First-principles data

compound & symmetry & theory & magnetic moment [Bohr magnetons per atom] \\
\hline
KRh4In5 & P4/nmm & r2SCAN+rVV10 & 0.0 \\